{"formula": "wurtzite aluminium nitride", "sg": "P63mc", "case": "P_N, net spin 0 μB at charge +2 and 1 μB at charge +1, in a metastable form at charge +2", "xc": "DD-r2SCAN", "remark": "a lower electronic state was found; one vibration describes it poorly; such values missed their lab check", "Huang Rhys factor (charge +2, from the geometry of charge +1)": 22, "effective phonon energy (charge +2, along the +2/+1 configuration coordinate) [meV]": 47, "Huang Rhys factor (charge +1, from the geometry of charge +2)": 58, "effective phonon energy (charge +1, along the +2/+1 configuration coordinate) [meV]": 56, "emission width at 0 K (electron capture at charge +2) [eV]": 0.56}
{"formula": "SiH3Cl on Si-terminated C54 TiSi2(111) with a preadsorbed fluorine density of 15.4 × 10¹⁴ atoms/cm²", "case": "1.36 nm² cell", "xc": "rev-vdW-DF2", "remark": "this method missed its lab check on clean surfaces; the surface itself rearranges; the layer rearranges into a lower form than its reference; a pose with a barely broken bond is lower; an adsorbed state may be short-lived; the layer has a lower arrangement that the search missed; may include a further rebuilding of the surface", "change in adsorption energy from the clean surface (positive if weaker) [eV]": 0.02}
{"formula": "reactant complex of the gas-phase abstraction Ru(acac)2(CO)2 + CH3 → Ru(CH3C(O)CHC(CH2)O)(acac)(CO)2 + CH4", "case": "doublet; acac: acetylacetonate", "xc": "PW6B95-D3(BJ)//ωB97X-D3(BJ)", "remark": "not checked against measurements", "enthalpy at 298 K relative to the separated reactants [kJ/mol]": -6.5}
{"formula": "m-zirconium oxide", "case": "(N_O–Sr_Zr) defect complex, charge -1, on the O site with 3 Zr at 2.05 to 2.16 Å", "xc": "DFT (r2SCAN)", "remark": "such values missed their lab check", "initial-state O 1s binding-energy shift from the perfect crystal (one atom 3.1 Å from the defect's centre, the lower in value of 2 sorts there) [eV]": -0.53, "initial-state O 1s binding-energy shift from the perfect crystal (one atom 3.1 Å from the defect's centre, the higher in value of 2 sorts there) [eV]": -0.43, "initial-state O 1s binding-energy shift from the perfect crystal (one atom 3.5 Å from the defect's centre) [eV]": -0.27, "initial-state O 1s binding-energy shift from the perfect crystal (mean over 2 atoms 3.9 Å from the defect's centre) [eV]": -0.60}
{"formula": "first-order saddle point on the gas-phase protolysis pathway from B(CH3)3 + HBr to BBr(CH3)2 + CH4", "case": "singlet path", "xc": "ωB97X-D3(BJ)", "magnitude of the imaginary frequency [cm-1]": 938, "B-H distance (additional bond between the two reactants) [Å]": 1.48, "B-H Mayer bond order (additional bond between the two reactants)": 0.18, "total Hirshfeld charge on the first reactant's atoms [e]": 0.05}
{"formula": "TiSi", "sg": "Pnma", "case": "Be on Si's site, rich limits set by the pure elements or spontaneous vacancies, ignoring other compounds", "xc": "PBEsol on r2SCAN geometries", "remark": "not checked against measurements", "solution energy (Ti-rich, Be from bulk Be) [eV]": -0.75, "solution energy (Si-rich, Be from bulk Be) [eV]": 0.96}
{"formula": "amorphous InGaZnO4 (quenching rate = 3 K/ps) with one O atom replaced by Cl", "case": "at an O site originally bonded to Zn at 1.98 Å, In at 2.15 Å, In at 2.17 Å, In at 2.19 Å", "xc": "hybrid DFT (HSE06)", "remark": "a learned potential made the glass; not checked against measurements; one site in one model", "Fermi level, counted upwards from the conduction band minimum, at which the ion takes two electrons and parts into a neutral O vacancy and a distant ion (charge +1) [eV]": 0.54}
{"formula": "monoclinic hafnium dioxide", "sg": "P21/c", "case": "(In_Hf–Li_i) defect complex, charge -1, spin 1/2, about C1 symmetry, nucleus: Hf with 7 O at 2.08 to 2.24 Å, 3.23 Å from the atom with the most spin", "xc": "PBEsol on HSE06 geometries", "remark": "this charge is never the stable one", "net spin on the atom (in its Voronoi cell) [electrons]": 0.130}
{"formula": "P63mc 4H-SiC with 1.56% substitution of C by Mg (7.6×10²⁰ cm⁻³)", "case": "periodic array of neutral dopants, site beside 4 Si (hexagonal), at the undoped r2SCAN lattice, site symmetry m, no spin-orbit coupling", "xc": "TASK on r2SCAN geometries", "remark": "not checked against measurements; another form is close in energy, and other methods may prefer it", "theoretical mean energy of the second-lowest minority-spin impurity band in the gap (above the valence band edge) [eV]": 2.52, "theoretical bottom of the second-lowest minority-spin impurity band in the gap (above the valence band edge) [eV]": 2.44, "theoretical top of the second-lowest minority-spin impurity band in the gap (above the valence band edge) [eV]": 2.57, "filling of the second-lowest minority-spin impurity band in the gap [%]": 0.0, "share on Mg of the second-lowest minority-spin impurity band in the gap [%]": 7, "share on Mg's neighbors of the second-lowest minority-spin impurity band in the gap [%]": 41}
{"formula": "amorphous In-Ga-O with In:Ga = 1:5", "case": "O atom (bonded to 3 Ga at 1.84 to 1.89 Å) (the 3rd highest in coupling of 3 such), defect-free, quenched sample 6", "xc": "r2SCAN with semicore states", "remark": "such values missed their lab check; a learned potential made the glass", "quadrupole coupling C_Q of ¹⁷O [MHz]": 5.31}
{"formula": "an O vacancy with added S near the interface of amorphous SiO2 on amorphous InGaZnO4", "case": "6.4 Å into the amorphous InGaZnO4 from interface 1", "xc": "hybrid DFT (HSE06)", "remark": "one site in one model; not checked against measurements", "binding energy (positive if bound) relative to a free S atom (charge +1 before and after) [eV]": 3.02, "binding energy (positive if bound) relative to a free S atom (charge 0 before and after) [eV]": 4.36}
{"formula": "Rh(CH2CHCH2)(CH2CHCH) adsorbed on Rh(100)", "xc": "rev-vdW-DF2", "net Bader charge on the adsorbate [e]": -0.37, "work function change on adsorption (one adsorbate per 1.16 nm²) [eV]": -0.87, "highest harmonic wavenumber of the adsorbate [cm-1]": 3012}
{"formula": "bare Au(111)", "case": "ordered monolayer of the carboxylic acid C3H6O2 (R-COOH → RCOO* + ½ H2, R = ethyl), 3.92 molecules per nm², 2 per cell", "xc": "rev-vdW-DF2", "remark": "this kind of calculation missed its lab check; without the herringbone reconstruction", "monolayer thickness (from the uncoated surface's top atom to the molecules', not counting H) [Å]": 4.7}
{"formula": "BF3 on hydroxylated β-Ga2O3(010) (5.8 terminal and 5.8 bridging OH per nm²)", "case": "coverage 0.73 per nm², intact", "xc": "ωB97M-V//r2SCAN+rVV10", "remark": "not checked against measurements; a bond of the surface opens", "adsorption energy (negative if bound) [eV]": -1.62}
{"formula": "the reaction AlH2(hfac)* → AlH2* + hfac* on Al/Cu-terminated θ-CuAl2(101)", "case": "hfac: hexafluoroacetylacetonate", "xc": "harmonic transition-state theory on RPBE//rev-vdW-DF2", "remark": "the surface itself rearranges; the saddle has no imaginary mode on a rigid slab; the barrier may be too low, as DFT didn't follow the whole path; DFT didn't follow the whole path", "log10 of the backward rate constant in s⁻¹ (300 °C, per site at unit coverages)": 11.1}
{"formula": "initially bare Mo(100), after adsorbing 15.2 Br per nm²", "case": "removal of one surface atom as MoBr2(g), 0.79 nm² cell", "xc": "RPBE//r2SCAN+rVV10", "remark": "not checked against measurements; a rebuilt layer, which a real surface needn't reach; an upper bound; its electronic state is in doubt; r2SCAN+rVV10's magnetism here may be an artefact", "removal energy (at the easiest site found, with any ligands taken from the surface) [eV]": 2.51}
{"formula": "α-cristobalite SiO2(101) slab with 4.9 single Si–OH groups per square nanometer of surface", "case": "reaction O-GeCl3* + H2O → O-GeCl2(OH)* + HCl (co-reactant's ligand exchange; following O-H* + GeCl4 → O-GeCl3* + HCl; the grafted Ge is bonded to one O of the surface), 1.63 nm² cell", "xc": "r2SCAN+rVV10", "length of the new Ge-O bond in the product [Å]": 1.75, "length of the new H-O bond in the product [Å]": 0.97}
{"formula": "initially clean W(110) with 3.5 H atoms added per nm²", "case": "recoil ejection of W from the surface, kick along the outward normal to the W atom, which has 10 W-W and 1 W-H bonds to the surface and lies 1.06 Å below the highest atom, 0.85 nm² cell at 0 K", "xc": "r2SCAN molecular dynamics", "remark": "this method missed its lab check on differences between elements' cohesive energies; the free atom's calculated spin isn't the real one's; it passes close to another atom", "threshold recoil energy [eV]": 10.8, "ratio of the threshold recoil energy to the frozen-atom removal energy": 1.07}
{"formula": "gas-phase ligand exchange between Co(TMEDA)Cl2 and AlH(CH3)2 to give CoH(TMEDA)Cl and Al(CH3)2Cl", "case": "tmeda: tetramethylethylenediamine", "xc": "ωB97M-V//ωB97X-D3(BJ)", "remark": "not checked against measurements", "reaction enthalpy at 298 K [kJ/mol]": 8.4, "Gibbs energy of reaction at 100 °C and 1 bar [kJ/mol]": 4.0, "Gibbs energy of reaction at 200 °C and 1 bar [kJ/mol]": 2.5, "Gibbs energy of reaction at 300 °C and 1 bar [kJ/mol]": 0.8, "Gibbs energy of reaction at 400 °C and 1 bar [kJ/mol]": -0.9}
{"formula": "one Ti adatom at the triangular-microfaceted B step of the Hf(0001) surface", "xc": "transition-state theory on PBEsol", "remark": "the same calculation in r2SCAN+rVV10 missed its lab check on barriers; functionals disagree on its spin; the prefactor is assumed, and may be tenfold off", "rate per path of descending the step by exchange (25 °C) [s⁻¹]": 1.9e+09, "rate per path of descending the step by exchange (100 °C) [s⁻¹]": 7.8e+09, "rate per path of descending the step by exchange (250 °C) [s⁻¹]": 4e+10, "rate per path of descending the step by exchange (400 °C) [s⁻¹]": 9.8e+10}
{"formula": "Ta interstitial in a-Mo2C", "case": "relaxed from the largest voids, mean over sites", "xc": "DFT (r2SCAN)", "remark": "this method missed its lab check; a learned potential made the glass; other atoms move most in some hops; some hops don't start from their lowest state; single hops understate the barrier to diffusion", "barrier of the easiest single hop [eV]": 2.19, "solution energy at the easiest hop's saddle (against bulk Ta) [eV]": 3.00}
{"formula": "complexation equilibrium [Co(H2O)6]²⁺(aq) + C6H6NO6³⁻(aq) ⇌ [Co(C6H6NO6)(H2O)2]⁻(aq) + 4 H2O", "case": "ligand, in any protonation state: nitrilotriacetate", "xc": "ωB97M-V/SMD//B3LYP-D4 with no outer waters", "remark": "this method missed its lab check; the method's mean absolute error on like measurements is 9.3 log units", "log10 of the binding constant at 25 °C": 30.9, "standard Gibbs energy of reaction at 25 °C [kJ/mol]": -176.6}
{"formula": "single Ag atom adsorbed on Ir(111) at a biaxial strain of −1.5%", "xc": "DFT (PBEsol)", "remark": "not checked against measurements", "hopping diffusion barrier in the easiest direction [eV]": 0.108}
{"formula": "adsorbate-free bixbyite Y2O3(111)", "case": "etch step *OH + *OH → *O + H2O(g) (H2O forming from OH and a neighbouring OH; once the site has reacted with 2 HBr), 1.94 nm² cell", "xc": "HSE06-D3(BJ)//r2SCAN+rVV10", "remark": "the initial surface may have a lower form", "theoretical gap of the thin slab with its surface states (before the step) [eV]": 4.38, "highest occupied level of the slab (before the step, relative to vacuum) [eV]": -6.58, "lowest unoccupied level of the slab (before the step, relative to vacuum) [eV]": -2.21}
{"formula": "elementary step SiH3Cl* → SiH3* + Cl* on the Si-precovered (15.8 per nm²) Si-terminated PtSi(011) surface, axes b < a < c", "case": "1.58 nm² cell", "xc": "RPBE//rev-vdW-DF2", "remark": "the search may have missed a lower arrangement of the layer; the reactant is unbound in this method, so this means little", "activation barrier from the adsorbed reactant [eV]": 0.50}
{"formula": "gas-phase reaction CH2CCHCHCHCCH → CHCCHCCHCCH + H2", "xc": "PBE0-D3(BJ)", "remark": "the same calculation in ωB97M-V missed its lab check on main-group barriers", "activation enthalpy at 298 K (one step) [kJ/mol]": 359.3, "activation entropy at 298 K and 1 bar (one step) [J/(mol K)]": 0}
{"formula": "the fourth intermediate in the aqueous cleavage of the Ge-N bond of GeF3-NH2 (a cluster model of the oxidised surface of a nitride of Ge) by water", "case": "3 further explicit waters, in pure water, associative path; at this point: adduct", "xc": "ωB97M-V/SMD//B3LYP-D4", "Ge-N Wiberg bond order (bond to the leaving group)": 0.49, "intrinsic atomic orbital charge on the central Ge [e]": 1.81, "intrinsic atomic orbital charge on the leaving N [e]": -0.74}
{"formula": "the aqueous cleavage of the Ta-O bond of TaO(OH)2-OTaO(OH)2 (a cluster model of Ta2O5) by H3PO4", "case": "1 further explicit water, etchant at 1 mol/L, a path on which the metal first binds the new group", "xc": "PBE0-D3(BJ)/SMD//B3LYP-D4", "remark": "this method missed its lab check; includes the metal's uptake of water; the metal may hold too few waters; forms with a further bridge, which can be much lower, were left out", "Gibbs energy of the reactant complex relative to the separated reactants (25 °C) [kJ/mol]": -36.6, "Gibbs energy of the first intermediate relative to the separated reactants (with the bond whole and a new group other than water on the metal, 25 °C) [kJ/mol]": -72.4, "Gibbs energy of the second transition state relative to the separated reactants (Ta-O forms and H transfer, 25 °C) [kJ/mol]": -63.9, "Gibbs energy of the second intermediate relative to the separated reactants (with the bond whole and a new group other than water on the metal, 25 °C) [kJ/mol]": -83.1, "Gibbs energy of the third transition state relative to the separated reactants (Ta-O breaks, 25 °C) [kJ/mol]": -25.8, "Gibbs energy of the product complex relative to the separated reactants (25 °C) [kJ/mol]": -39.6}
{"formula": "aqueous reaction of water with the SiGe model cluster Ge(SiH3)(OH)2-SiH3 that breaks the Ge–Si bond", "case": "4 further explicit waters, in pure water, associative path", "xc": "ωB97M-V/SMD//B3LYP-D4", "remark": "this method missed its lab check; the change with temperature is unreliable; ωB97M-V's barriers for Ge and SiGe are far above those from measured etch rates", "Gibbs energy barrier at 80 °C (largest rise from the reactants or any minimum reached first) [kJ/mol]": 168.5, "log10 of the Eyring rate per bond in s⁻¹ (80 °C, in pure water)": -12.0, "Gibbs energy barrier at 160 °C (largest rise from the reactants or any minimum reached first) [kJ/mol]": 185.0, "log10 of the Eyring rate per bond in s⁻¹ (160 °C, in pure water)": -9.4}
{"formula": "gaseous SbCl2(NEtMe)", "case": "name: dichloro(ethylmethylamido)antimony", "xc": "CCSD(T)//ωB97X-D3(BJ)", "remark": "not checked against measurements; the ion is at best metastable", "adiabatic ionization energy [eV]": 8.13}
{"formula": "CuAu-type GaInAs2", "case": "Au_Ga, an ordered alloy, in its lowest form at each charge", "xc": "DD-r2SCAN", "remark": "the spin is unsure; not checked against measurements", "relaxation volume (charge 0) [Å³]": 2.7, "slope of the formation energy with tensile biaxial strain in the (001) plane (charge 0) [meV/%]": -131, "slope of the formation energy with tensile strain under uniaxial stress along [100] of the tetragonal cell (charge 0) [meV/%]": -65}
{"formula": "2H-molybdenum(IV) sulfide", "case": "(Cl_S–N_S) defect complex, 2H polytype, at the measured lattice, charge -1, Cs symmetry, local vibrational mode: the 4th highest of 4, mostly of atoms other than the defect's N, in a phonon gap", "xc": "DFT (r2SCAN)", "remark": "its lab check passed, but had no case like this", "harmonic wavenumber [cm-1]": 250, "harmonic wavenumber (¹⁵N in place of ¹⁴N at the defect's N) [cm-1]": 249}